First-principles data

GGA-PBEsol gives the (11-20) surface plane of KNCO in #160 (6.2 Å slab) a CBM depth below vacuum of 1.26 eV. r2SCAN+D3(BJ)-ATM predicts that the (001) surface plane of CdNaRbO2 in #15 (7.2 Å slab) has a CBM depth below vacuum of 2.12 eV.